Simulation summary

When Sc3Ti5N8 (space group R-3m, no. 166) is calculated with r2SCAN+DMFT at 600 K with no U on the anions, the weight of the conductivity under 0.5 eV by DMFT, as a share of the bands' is 96 %, the daylight transmittance of a metal's 10 nm film by DMFT is 75 %, the solar absorptance of a flat surface by DMFT is 39.3 %, the absorption coefficient at 5000 nm by DMFT is 57.5 per μm, the reflectance at 5000 nm by DMFT is 96 % and the paramagnet's gap in DMFT's optics is 0.0 eV.
When Ti8ON7 (space group Fm-3m, no. 225) is calculated with r2SCAN+DMFT at 600 K with no U on the anions, the weight of the conductivity under 0.5 eV by DMFT, as a share of the bands' is 92 %, the daylight transmittance of a metal's 10 nm film by DMFT is 55 %, the solar absorptance of a flat surface by DMFT is 29.3 %, the absorption coefficient at 5000 nm by DMFT is 43.4 per μm, the reflectance at 5000 nm by DMFT is 92 % and the paramagnet's gap in DMFT's optics is 0.0 eV.
We ran r2SCAN+DMFT at 600 K with no U on the anions on HfTa2N (space group P4/nmm, no. 129) and found that its weight of the conductivity under 0.5 eV by DMFT, as a share of the bands' is 97 %, its daylight transmittance of a 10 nm film by DMFT is 28.9 %, its solar absorptance of a metal's flat surface by DMFT is 36 %, its absorption coefficient at 633 nm by DMFT is 71.1 per μm, its reflectance at 633 nm by DMFT is 62 % and its paramagnet's gap in DMFT's optics is 0.0 eV.
When Ti3SiN2 (space group P63/mmc, no. 194) is calculated with r2SCAN+DMFT at 600 K with no U on the anions, the weight of the conductivity under 0.5 eV by DMFT, as a share of the bands' is 107 %, the daylight transmittance of a metal's 10 nm film by DMFT is 26 %, the solar absorptance of a flat surface by DMFT is 36.4 %, the absorption coefficient at 5000 nm by DMFT is 26.7 per μm, the reflectance at 5000 nm by DMFT is 85 % and the paramagnet's gap in DMFT's optics is 0.0 eV.
When ZrTiN2 (space group P4/mmm) is calculated with r2SCAN+DMFT at 600 K with no U on the anions, the weight of the conductivity under 0.5 eV by DMFT, as a share of the bands' is 90 %, the daylight transmittance of a metal's 10 nm film by DMFT is 68 %, the solar absorptance of a flat surface by DMFT is 25.9 %, the absorption coefficient at 5000 nm by DMFT is 72.9 per μm, the reflectance at 5000 nm by DMFT is 97 % and the paramagnet's gap in DMFT's optics is 0.0 eV.
We ran r2SCAN+DMFT at 600 K with no U on the anions on TiTaN (space group P3m1, no. 156) and found that its weight of the conductivity under 0.5 eV by DMFT, as a share of the bands' is 80 %, its daylight transmittance of a 10 nm film by DMFT is 21.6 %, its reflectance at 633 nm by DMFT is 51 % and its paramagnet's gap in DMFT's optics is 0.0 eV.
We ran r2SCAN+DMFT at 600 K with no U on the anions on Ti5TaN6 (space group C2/m, no. 12) and found that its weight of the conductivity under 0.5 eV by DMFT, as a share of the bands' is 90 %, its daylight transmittance of a metal's 10 nm film by DMFT is 63 %, its solar absorptance of a flat surface by DMFT is 21.3 %, its absorption coefficient at 5000 nm by DMFT is 75.5 per μm, its reflectance at 5000 nm by DMFT is 97 % and its paramagnet's gap in DMFT's optics is 0.0 eV.
We ran r2SCAN+DMFT at 600 K with no U on the anions on Ti4CuO2 (space group Cmcm, no. 63) and found that its weight of the conductivity under 0.5 eV by DMFT, as a share of the bands' is 97 %, its daylight transmittance of a metal's 10 nm film by DMFT is 24 %, its solar absorptance of a flat surface by DMFT is 42 %, its absorption coefficient at 5000 nm by DMFT is 26.4 per μm, its reflectance at 5000 nm by DMFT is 84 % and its paramagnet's gap in DMFT's optics is 0.0 eV.